- O vacancy with added S near the amorphous SiO₂/amorphous InGaZnO₄ interface, 0.8 Å into the a-InGaZnO₄ from interface 1: HSE06 (remark: one site in one model; a metastable level; the glass itself may hold the carrier; includes a wider rearrangement of the stack; an unsure charge correction; this method missed its lab check) +4/+3 CTL referenced to the VBM of amorphous InGaZnO₄ 1.88 eV